At the r2SCAN+D4 level, NbOI2 (Pmn21) shows a calculated direct gap E_g^dir of 1.12 eV.